Simulation summary

| Crystal | Symmetry | Case | Theory | Result |
|---|---|---|---|---|
| ordered TiSe1.5S0.5 | - | isolated sheet, biaxial strain ε_∥ = +4.5% | GGA-PBE | nearest-neighbor distance averaged over all atoms 2.527 Å; distance between the outermost atomic planes 3.160 Å; smallest first-neighbour distance of titanium 2.439 Å; d_max from Ti to its first coordination shell 2.711 Å |
| L12 TiZn3 | Pm-3m, no. 221 | +2% strain along the [110] axis, no transverse cell relaxation | GGA-PBEsol | nearest-neighbor distance averaged over all atoms 2.725 Å; smallest first-neighbour distance of zinc 2.725 Å; d_max from Zn to its first coordination shell 2.780 Å |
| NbV3O8 | Cmmm, no. 65 | [001], [100] shear strain component = +6.75% | GGA-PBE | nearest-neighbor distance averaged over all atoms 1.937 Å; smallest first-neighbour distance of vanadium 1.893 Å; d_max from V to its first coordination shell 2.049 Å |
| TaMo | Cmmm, no. 65 | [100], [010] shear strain component = +2.4% | GGA-PBE | nearest-neighbor distance averaged over all atoms 2.765 Å; smallest first-neighbour distance of tantalum 2.765 Å; d_max from Ta to its first coordination shell 2.870 Å |
| MoP | P-6m2, no. 187 | +2% (0001) biaxial strain, out-of-plane dimension fixed | GGA-PBE | nearest-neighbor distance averaged over all atoms 2.490 Å; smallest first-neighbour distance of molybdenum 2.490 Å; d_max from Mo to its first coordination shell 2.490 Å |
| ZnIn2S4 | I-4, no. 82 | with the lattice vectors of ZnGa2S4 | r²SCAN | nearest-neighbor distance averaged over all atoms 2.326 Å; mean In-site bond distance (CN = 4) 2.429 Å |
| MgZnSi2O6 | Cm, no. 8 | +2% strain along the [010] axis, no transverse cell relaxation | GGA-PBEsol | nearest-neighbor distance averaged over all atoms 1.713 Å; smallest first-neighbour distance of silicon 1.606 Å; d_max from Si to its first coordination shell 1.714 Å |
| Pb6HgZnS8 | P2/m, no. 10 | with the lattice vectors of Pb6HgZnSe8 | GGA-PBE | nearest-neighbor distance averaged over all atoms 2.696 Å; average distance from the S site to its first coordination shell 2.986 Å |
| La2PbSnS6 | P2_1/c, no. 14 | -3.6% strain along the [100] axis, no transverse cell relaxation | GGA-PBEsol | nearest-neighbor distance averaged over all atoms 2.641 Å; smallest first-neighbour distance of tin 2.472 Å; d_max from Sn to its first coordination shell 2.749 Å |
| PbSnO2 | - | sheet, +1.5% uniaxial strain along a shortest lattice vector, other dimensions held | GGA-PBEsol | nearest-neighbor distance averaged over all atoms 2.258 Å; distance between the outermost atomic planes 2.362 Å; smallest first-neighbour distance of oxygen 2.242 Å; d_max from O to its first coordination shell 2.304 Å |
| Mo3VS4Se4 | P3m1, no. 156 | +1% (0001) biaxial strain, out-of-plane dimension fixed | PBE+D3(BJ) | nearest-neighbor distance averaged over all atoms 2.437 Å; smallest first-neighbour distance of molybdenum 2.410 Å; d_max from Mo to its first coordination shell 2.531 Å |
| ordered SnS1.25Se0.75 | P3m1, no. 156 | -1.5% (0001) biaxial strain, out-of-plane dimension fixed | PBE+D3(BJ) | nearest-neighbor distance averaged over all atoms 2.618 Å; smallest first-neighbour distance of sulfur 2.581 Å; d_max from S to its first coordination shell 2.588 Å |
| half-Heusler TiCoSb | - | +2.4% (111) biaxial strain, out-of-plane dimension fixed | GGA-PBE | nearest-neighbor distance averaged over all atoms 2.549 Å; smallest first-neighbour distance of cobalt 2.536 Å; d_max from Co to its first coordination shell 2.609 Å |
| Zn2SO4 | P2/c, no. 13 | +1.5% (001) biaxial strain, out-of-plane dimension fixed | PBE+D3(BJ) | nearest-neighbor distance averaged over all atoms 1.669 Å; smallest first-neighbour distance of oxygen 1.478 Å; d_max from O to its first coordination shell 1.512 Å |
| BaSrTa2O6 | Imm2 | on the lattice of BaSrRu2O6 | GGA-PBEsol | nearest-neighbor distance averaged over all atoms 2.134 Å; mean Ta-site bond distance (CN = 6) 1.973 Å |
| PbC2O4 | P-1, no. 2 | +1% (001) biaxial strain, out-of-plane dimension fixed | rev-vdW-DF2 | nearest-neighbor distance averaged over all atoms 1.440 Å; smallest first-neighbour distance of carbon 1.259 Å; d_max from C to its first coordination shell 1.278 Å |